Computed values

formula; space group; case; functional; volume [A^3/atom]
tetragonal Mg1 Sb2 Sn1; I4̄2d; -; BEEF-vdW; 36.4
Sc2Al3SiGe; P1; -; SevenNet-l3i5 (machine-learned potential); 17.6
trigonal Ge1 Hf4 S7 Se3; P3m1; -; r2SCAN+rVV10; 22.6
B20 cobalt monogermanide; -; biaxial ε∥ = +1.5%, (111) plane; PBEsol; 12.2
HgZnSeTe; Pmn21; +1% uniaxial strain along [100]; Stillinger-Weber (force field); 27.9
orthorhombic Ge1 Ni8 Si1 Y2; Immm; biaxial ε∥ = -1%, (001) plane; PET-MAD-S 1.6 (machine-learned potential); 13.3
rhombohedral C2 Hf1 V2; R3̄m; -; r2SCAN; 11.6
orthorhombic B1 Co1 Ni1; Aem2; -; PET-OMat-S (machine-learned potential); 8.7
triclinic As1 Cd1 Ge2 Hg1 P3; P1; -; PBEsol; 22.8
RuGe; C2/m; -; PBEsol; 15.0
monoclinic C4 F6 I2 Te1; C2/c; -; SevenNet-0+D3(BJ) (machine-learned potential); 20.5
tetragonal Au1 Co1 Ga2 La1; P4/nmm; -; r2SCAN; 18.9